First-principles data

tetragonal CaIr2Zr in P4/mmm, #123, (110) facet, 11.4 Å film by HSE06 => near-Fermi-level density of states (DOS, window half-width ≈ 0.2 eV) 0.604 states/eV per atom
rhombohedral AuMg4Pd3 in R-3m, #166, (11-20) facet, 6.7 Å film by HSE06 => near-Fermi-level density of states (DOS, window half-width ≈ 0.2 eV) 0.318 states/eV per atom
trigonal OSc6Sn2 in P-3m1, #164, (0001) facet, 10.2 Å film by HSE06 => near-Fermi-level density of states (DOS, window half-width ≈ 0.2 eV) 0.735 states/eV per atom
orthorhombic Co2CuPt2 in Imm2, #44, (110) facet, 8.5 Å film by PBEsol => near-Fermi-level density of states (DOS, window half-width ≈ 0.2 eV) 1.013 states/eV per atom, spin polarization P close to the Fermi level -59.07 %, highest spin moment of any atom 1.908 μB
cubic AgLaZn2 in Fm-3m, #225 by r2SCAN => near-Fermi-level density of states (DOS, window half-width ≈ 0.2 eV) 0.402 states/eV per atom, avg. Fermi velocity vF 4.902 10⁵ m/s
FePd5, (010) film, about 11 Å thick, with Pt for the outermost Pd by BEEF-vdW (remark: doubtful) => near-Fermi-level density of states (DOS, window half-width ≈ 0.2 eV) 0.918 states/eV per atom
rhombohedral ordered Sr0.375Ca0.625 in R-3m, #166 by TM => near-Fermi-level density of states (DOS, window half-width ≈ 0.2 eV) 1.233 states/eV per atom
rhombohedral AgAuMgSr in R3m, #160, (11-20) facet, 11.7 Å film by r2SCAN+SOC => near-Fermi-level density of states (DOS, window half-width ≈ 0.2 eV) 0.388 states/eV per atom
orthorhombic Al4CuNi2 in Amm2, #38 by MS1 => near-Fermi-level density of states (DOS, window half-width ≈ 0.2 eV) 0.342 states/eV per atom
tetragonal AsPt3Y in I4mm, #107, (100) facet, 8.0 Å film by MS-B86bl => near-Fermi-level density of states (DOS, window half-width ≈ 0.2 eV) 0.623 states/eV per atom
V2Al3 in P4132, (110) surface, 9.4 Å film by r2SCAN => near-Fermi-level density of states (DOS, window half-width ≈ 0.2 eV) 0.680 states/eV per atom
trigonal CuInPd2 in P3m1, #156, (11-20) facet, 4.4 Å film by HISS => near-Fermi-level density of states (DOS, window half-width ≈ 0.2 eV) 0.636 states/eV per atom
rhombohedral NV2Zn in R-3m, #166, (11-20) facet, 7.1 Å film by optB88-vdW => near-Fermi-level density of states (DOS, window half-width ≈ 0.2 eV) 0.693 states/eV per atom
Sc4RhPd2Ga in R-3m, (10-10) surface, 4.0 Å film by HSE06 => near-Fermi-level density of states (DOS, window half-width ≈ 0.2 eV) 0.488 states/eV per atom
tetragonal NiV8 in I4/mmm, #139, (100) facet, 17.4 Å film by PBEsol (remark: doubtful: the cells may be in different spin or electronic states, so their differences needn't come from the stated change) => near-Fermi-level density of states (DOS, window half-width ≈ 0.2 eV) 1.278 states/eV per atom
monoclinic GePd2Sc2 in C2/c, #15 by AM05 => near-Fermi-level density of states (DOS, window half-width ≈ 0.2 eV) 0.508 states/eV per atom